With r2SCAN with hybrid band edges, we obtain for the La0.7Al0.3O1.5/GaN interface (remark: a learned potential made the glass; this method failed a lab check: barrier for electrons) a conduction band lineup (insulator measured from the semiconductor) of 1.714 eV.